First-principles data

Task: estimate the MACE-MPA-0 (machine-learned potential) result for Zr$_3$Ti$_4$PdSi$_8$ (Pm, monoclinic).
Answer: bulk modulus 134 GPa

Task: estimate the PBE+D3(BJ) result for AgGaOS (Pmm2, orthorhombic).
Answer: bulk modulus 84 GPa

Task: estimate the DFT (PBEsol) result for LiAgTa$_2$O$_6$ (R32, rhombohedral).
Answer: bulk modulus 165 GPa

Task: estimate the DFT (PBEsol) result for ordered InAs$_{0.8}$Sb$_{0.2}$ (I-4m2, tetragonal).
Answer: bulk modulus 53 GPa

Task: estimate the DFT (PBEsol) result for ordered Al$_{0.5}$In$_{0.25}$Ga$_{0.25}$Sb (P-42m, tetragonal).
Answer: bulk modulus 50 GPa

Q: What does MACE-MPA-0 (machine-learned potential) give for CsNbO$_3$ (Pm-3m, cubic)?
A: The bulk modulus is 161 GPa.

Task: estimate the PET-OMat-S (machine-learned potential) result for PdNiGeSi (P2$_1$/m, monoclinic).
Answer: bulk modulus 136 GPa

Q: What does SevenNet-0 (machine-learned potential) give for TiIn$_3$O$_6$ (R3, rhombohedral)?
A: The bulk modulus is 131 GPa.

Q: What does PBE+D3(BJ) give for ordered GaTe$_{0.5}$Se$_{0.25}$S$_{0.25}$ (P3m1, trigonal)?
A: The bulk modulus is 30 GPa.

Q: What does r2SCAN+rVV10 give for Ti4C3N (Pm-3m)?
A: The bulk modulus is 278 GPa.

Q: What does DFT (PBE) give for RhIrO$_4$ (Cmmm, orthorhombic)?
A: The bulk modulus is 250 GPa.

Q: What does DFT (PBEsol) give for MoCrC$_2$ (P-3m1, trigonal)?
A: The bulk modulus is 359 GPa.

Q: What does DFT (PBEsol) give for CdZrN$_2$ (R-3m, rhombohedral)?
A: The bulk modulus is 190 GPa.

Measurements on Fe0.8Ni0.2 (alloy, ε (hcp), P63/mmc) find a bulk modulus of 171.8 GPa (high-pressure phase, extrapolated to zero pressure, diamond-anvil XRD).
Q: What does EAM (force field) give for Fe$_4$Ni (Fmmm, orthorhombic)?
A: The bulk modulus is 181 GPa.

Task: estimate the MACE-MPA-0 (machine-learned potential) result for IrCo$_2$ (P-3m1, trigonal).
Answer: bulk modulus 258 GPa

Task: estimate the rigid-ion Morse (force field) result for BaSr2TiSn2O9 (P-3m1).
Answer: bulk modulus 158 GPa

Q: What does Stillinger-Weber (force field) give for ordered Cd$_{0.2}$Hg$_{0.8}$Te (I-4m2, tetragonal)?
A: The bulk modulus is 42 GPa.

Q: What does PET-OMat-S (machine-learned potential) give for MnFe$_3$B$_2$ (Fmm2, orthorhombic)?
A: The bulk modulus is 155 GPa.

Task: estimate the Stillinger-Weber (force field) result for ordered CdSe$_{0.375}$S$_{0.125}$Te$_{0.5}$ (P3m1, trigonal).
Answer: bulk modulus 48 GPa

Q: What does PET-OMat-S (machine-learned potential) give for CdZnNb2O7 (C2)?
A: The bulk modulus is 77 GPa.

Q: What does DFT (PBEsol) give for GaB$_3$Sb$_3$P (R3m, rhombohedral)?
A: The bulk modulus is 96 GPa.

Q: What does EAM (force field) give for PtNiCu$_2$ (C2/m, monoclinic)?
A: The bulk modulus is 179 GPa.

Task: estimate the PET-OMAD-S (machine-learned potential) result for Ti$_2$AgCu (P4mm, tetragonal).
Answer: bulk modulus 128 GPa

Task: estimate the PET-OMat-S (machine-learned potential) result for ordered CsSn$_{0.5}$Ge$_{0.5}$Cl$_3$ (P4/mmm, tetragonal).
Answer: bulk modulus 24 GPa